DFT results

Q: What does DFT-LDA give for Ni2ReSn (Fm-3m) (remark: doubtful)?
A: The cell volume per atom is 13 Å³ per atom.

Task: estimate the WC result for FeNiGe2 (Pmc21).
Answer: density of states within about 0.2 eV of the Fermi energy 0.764 states/eV per atom, near-EF spin polarization -52.65 % and maximum atom-resolved spin moment 1.116 μ_B

Task: estimate the DFT-LDA result for MgSnO2 (P4mm) (at 2 GPa).
Answer: theoretical lowest direct bandgap 1.714 eV

Q: What does GGA-PBE give for K2NaGaP2 (Ibam) (-3% uniaxial strain along [010])?
A: The theoretical lowest direct bandgap is 1.382 eV.